Sr₂BeSi₂O₇ (P4̄2₁m); DFT-r2SCAN (remark: without LO-TO splitting); highest Γ-point phonon frequency: 994 cm^-1
CsNdS₂ (P6₃/mmc); r²SCAN+rVV10; G-modulus: 25 GPa; Young's modulus E: 63 GPa
NbWC₂ (Pmm2); DFT-r2SCAN (remark: the magnetic order is undecided); total magnetic moment per atom: 0.07 Bohr magnetons per atom
CoSbS (P213); Meep, on r²SCAN+rVV10 with the gap of HSE06; wire-grid polarizer extinction ratio at 248 nm: 34.7 dB; pass-axis transmittance of the wire grid at 248 nm: 46 %
TlSe-type TlInSe₂; DFT-HSE06; calculated min. direct gap: 1.21 eV [observed: smallest direct gap = 1.36 eV (TlSe type, single crystal, forbidden direct transition fit, optical absorption)]
β-Na2S2 (P63/mmc); r²SCAN+rVV10; orientation-averaged dn/dp: 21.51 10⁻³ per GPa; maximum stress-optic constant C: 19.4 per TPa; maximum acousto-optical figure of merit n⁶p²/(ρv³) for longitudinal sound waves: 33.52 10⁻¹⁵ s³/kg; largest Brillouin scattering figure of merit n⁷p²/ρv: 578.5 10⁻⁹ m² s/kg
Hf₂Ni₂GaSb (I4̄2d); r²SCAN with the gap of HSE06, with independent particles; imaginary part of the film's refractive index at 365 nm: 2.74; refractive index n of the film at 365 nm: 4.07
CaCr₃O₄ (Pm3̄n); r²SCAN+U; maximum local magnetic moment: 2.83 μ_B; μ0M: 0.00 T; energy of the lowest non-ferromagnetic order relative to the ferromagnetic state: -345 meV per magnetic atom